Calculated properties

An ordered monolayer of the phosphonic acid C12H27O3P (R-PO(OH)2 → RPO3H* + H*, R = dodecyl, H* on a surface anion) on adsorbate-free monoclinic ZrO₂(001) surface was studied in r2SCAN+rVV10 on rev-vdW-DF2 geometries (remark: this kind of calculation missed its lab check; at one density or more, includes a rearrangement of the surface; at one density or more, protons moved, so the layer isn't quite the equation's product), where its most favorable packing density by energy per molecule (2.48 or 3.73) equals 2.48 molecules/nm².

Within optB88-vdW on rev-vdW-DF2 geometries, an ordered monolayer of the phosphonic acid C10H6F17O3P (R-PO(OH)2 → RPO3* + H2, R = 1H,1H,2H,2H-perfluorodecyl) on bare Al(111) (remark: this kind of calculation missed its lab check) is found to have a packing density with the lowest energy per molecule among 2.42, 2.9 and 3.63 of 2.90 molecules/nm².

Within rev-vdW-DF2, an ordered monolayer of the thiol C11H24OS (R-SH → RS* + ½ H2, R = 11-hydroxyundecyl) on pristine Ni(111) (remark: this kind of calculation missed its lab check) is found to have a packing density with the lowest energy per molecule among 3.85, 4.81 and 5.5 of 3.85 molecules/nm².

An ordered monolayer of the phosphonic acid C2H7O3P (R-PO(OH)2 → RPO3H* + ½ H2, R = ethyl) on bare Pt(111) was studied in rev-vdW-DF2 (remark: this kind of calculation missed its lab check; at one density or more, includes a rearrangement of the surface), where its packing density with the lowest energy per molecule among 3.75, 4.28 and 5 equals 3.75 molecules/nm².